Calculated properties

TaCo3 (P63/mmc) by HSEsol → computed band gap 0.00 eV
In₂ScN₃ (P-3m1) by DFT-PBEsol → hole mass (harmonic mean over directions) 0.406 m_e, shear modulus (Hill average) 110.0 GPa, Young's modulus (Hill average) 276.7 GPa, elastic constant C11 365.9 GPa, elastic constant C12 113.0 GPa
ZnPd₄Sc₂Y (R-3m), (11-20) slab, 11.4 Å slab by r2SCAN+SOC → work function 3.60 eV
Lu2BiO2, (101) film, about 7 Å thick (on the ordered crystal's own axes), with Y for the outermost Lu by DFT-PBEsol → mean distance to the nearest neighbour 2.341 Å, height between the outermost atoms 5.795 Å, distance from a replaced site to the nearest atom of the rest of the film 2.094 Å
Al₄NiPtIr₂ (P4mm) by MACE-MPA-0 (machine-learned potential) → elastic constant C44 104.1 GPa, Poisson's ratio (Hill average) 0.355, longitudinal speed of sound in a polycrystal 5.214 km/s, transverse speed of sound in a polycrystal 2.473 km/s, elastic Debye temperature 348.2 K
Y4PtIn3, (110) film, about 10 Å thick (on the ordered crystal's own axes) by vdW-DF2 → density of states within about 0.2 eV of the Fermi level 0.793 states/eV per atom
Al₄Ru₅Nb (P4/mmm), (110) slab, 8.6 Å slab by DFT-HSE06 → computed band gap 0.00 eV
L12 Ni₃Ge, (311) slab, 5.3 Å slab by PET-OMat-S (machine-learned potential) → surface energy 1.98 J/m²
Fe₂Rh₂Ca₂AsP₃ (C2) by DFT-PBEsol → formation energy -0.86 eV per atom
W2SSeTe2 (P3m1) by rev-vdW-DF2 → lattice constant a 3.377 Å, lattice constant c 13.45 Å
M'-yttrium tantalate (P2/c), Fe_Ta center, on 1 of 4 sublattice sites by GAM (remark: doubtful: it includes the strain energy of another functional's geometry) → substitution energy 7.56 eV
AgRbO₂ (Cmcm) by DFT-r2SCAN → bulk modulus 32 GPa
akimotoite (magnesium metasilicate) (R-3), Br_O center, 16.7% Br substitution by DFT-PBEsol → net spin moment of the cell 1 μB, largest spin moment on one atom 0.122 μB
Bi₄Se₄I₃Cl (Pm) by r2SCAN+SOC (remark: doubtful: it includes the strain energy of another functional's geometry) → energy of mixing from BiSeI and BiSeCl in the Pnma structure 8.222 meV/atom
Li₃KCs₂Se₃O₁₂ (Imm2) by DFT-r2SCAN → mean electron effective mass 0.63 electron masses
AsS₂ (C2), 2D form, N = 2 layers by HSE06+D3 → mean distance to the nearest neighbour 2.173 Å, height between the outermost atoms 7.796 Å, mean spacing of the layers 5.084 Å